First-principles data

HfTiN2S (I4mm) by DFT-PBEsol => elastic stiffness coefficient c13 102.2 GPa, elastic stiffness coefficient c33 234.0 GPa, elastic stiffness coefficient c44 4.39 GPa, Poisson's ratio (Hill) 0.410